Computed values

Pd4Pt5 (space group I4/mmm) by EAM (force field) → average volume per atom 14.8 Å3/atom
Zr2TiPt9 (space group P-3m1) by DFT-r2SCAN → average volume per atom 15.9 Å3/atom